Calculated properties

orthorhombic indium gallium aluminum phosphide InGaAl3P5 (#44), (100) surface plane, slab thickness = 7.8 Å; DFT (PBEsol); ionization energy: 5.50 eV
tetragonal potassium silver chloride K4AgCl5 (#79), (100) surface plane, slab thickness = 19.1 Å; N12-SX; ionization energy: 5.92 eV
hexagonal strontium telluride SrTe (#194), (10-10) surface plane, slab thickness = 15.9 Å; PBEsol+D3(BJ); ionization energy: 5.00 eV
B5N4P (I-4), (100) surface, 9.0 Å film; DFT (PBEsol); ionization energy: 5.20 eV
tetragonal terbium silver telluride TbAgTe2 (#113), (100) surface plane, slab thickness = 13.9 Å; DFT (PBEsol) (remark: not the ground state); ionization energy: 5.24 eV
orthorhombic InLiS2, (100) surface plane, slab thickness = 3.4 Å; DFT (PBEsol); ionization energy: 6.17 eV
TlCdSbCl6 (P312), (11-20) surface, 13.7 Å film; SCAN; ionization energy: 6.93 eV
rhombohedral rubidium niobium chloride RbNbCl6 (#166), (11-20) surface plane, slab thickness = 14.4 Å; hybrid DFT (HSE06); ionization energy: 8.30 eV
monoclinic Pb4S3Se (#11), (010) surface plane, slab thickness = 10.5 Å; hybrid DFT (HSE06); ionization energy: 4.88 eV
tetragonal lithium oxide Li2O (#136), (101) surface plane, slab thickness = 12.4 Å; DFT (r2SCAN); ionization energy: 4.12 eV
rhombohedral SnMgSi2O6 (#146), freestanding sheet, 1L nanosheet; HSE06+D3 (remark: doubtful); ionization energy: 5.22 eV
SrMg2As2 (P-3m1), (11-20) surface, 13.2 Å film; DFT-LDA; ionization energy: 4.46 eV
monoclinic Ga4InP4As (#8), (010) surface plane, slab thickness = 7.9 Å; HISS+SOC; ionization energy: 5.98 eV
orthorhombic Ba2ZnBi2 intermetallic (#36), (100) surface plane, slab thickness = 4.9 Å; EV93; ionization energy: 2.42 eV
Na3LaCl6 (R-3), (10-10) surface, 8.1 Å film; DFT (PBEsol); ionization energy: 6.91 eV
ScGa2AlO6 (C2/c), (001) surface, 7.7 Å film; DFT-LDA; ionization energy: 6.77 eV
orthorhombic Cu2SiSe3 (#44), (100) surface plane, slab thickness = 11.7 Å; DFT-LDA; ionization energy: 5.14 eV
hexagonal molybdenum telluride MoTe2 (#187), freestanding sheet, 4 monolayers; hybrid DFT (HSE06); ionization energy: 5.15 eV; vs experiment: MoTe2 (P63/mmc): ionisation energy 4.9 eV ((0001) face, photoemission)
TlSe-type GaInSe2, (100) surface plane, slab thickness = 4.1 Å; r2SCAN+SOC; ionization energy: 5.56 eV
monoclinic strontium aluminum germanide Sr3Al2Ge4 (#12), (110) surface plane, slab thickness = 7.9 Å; r2SCAN+D3(BJ); ionization energy: 2.93 eV
rhombohedral ZnSiO3 (#160), (11-20) surface plane, slab thickness = 7.8 Å; optPBE-vdW; ionization energy: 7.26 eV
CuGe2P3 (Imm2), (100) surface, 7.6 Å film; MS1; ionization energy: 5.12 eV
monoclinic SnGeBi4Te8 (#8), freestanding sheet, 1L nanosheet; DFT-LDA (remark: doubtful); ionization energy: 5.37 eV
rhombohedral copper indium sulfide CuInS2 (#160), (11-20) surface plane, slab thickness = 7.8 Å; hybrid DFT (HSE06); ionization energy: 5.48 eV; vs experiment: CuInS2 (I-42d): ionisation energy 5.05 eV
trigonal magnesium vanadium iodide Mg2VI6 (#162), freestanding sheet, 2 monolayers; DFT (r2SCAN); ionization energy: 5.45 eV
imiterite (HgAg2S2), (010) surface plane, slab thickness = 3.9 Å; mTASK; ionization energy: 5.04 eV
monoclinic niobium molybdenum selenide Nb2Mo3Se10 (#8), freestanding sheet, 1L nanosheet; rev-vdW-DF2; ionization energy: 5.54 eV
trigonal hafnium tin selenide Hf2SnSe6 (#162), freestanding sheet, 4 monolayers; r2SCAN+D3(BJ); ionization energy: 6.11 eV
trigonal TiSi2C3 (#156), (11-20) surface plane, slab thickness = 9.4 Å; DFT-LDA; ionization energy: 4.88 eV
BaCuBSe3 (C2/m), (001) surface, 14.1 Å film; vdW-DF; ionization energy: 4.29 eV
HgZn2S2Te (Imm2), (100) surface, 4.0 Å film; DFT (r2SCAN); ionization energy: 5.89 eV
CaMg2P2O8 (P-3), (10-11) surface, 7.7 Å film; AM05; ionization energy: 6.25 eV